First-principles data

Compound, Symmetry, Method, Effective mass of electrons [m0]
monoclinic Ba6PN2F3, C2/m, r2SCAN+rVV10, 0.63
monoclinic Zn4MnSe5, Cm, r2SCAN, 0.18
monoclinic Pb3(AsO4)2, P21/c, r2SCAN, 1.90
hexagonal KGdO2, P63/mmc, r2SCAN, 0.94
CsBa2MoF8, P2/m, r2SCAN+U, 0.61
BiMgF6, P-31c, r2SCAN, 2.00
monoclinic CoAl4B2O10, P21/c, r2SCAN+U, 26.00
tetragonal BiAsO4, I41/amd, r2SCAN, 1.30